crystal & space group & theory & remark & result \\
\hline
hexagonal K$_2$Ag$_2$SeTe & P-6m2 & DFT (r2SCAN) & doubtful: the gap is so narrow that the bands may be inverted & harmonic mean of the directional hole effective masses 0.176 mₑ \\
V4Cr & R-3m & hybrid DFT (HSE06) & - & frequency of the lowest Γ-point optical mode (negative values denote imaginary frequencies) 216.5 cm-1 \\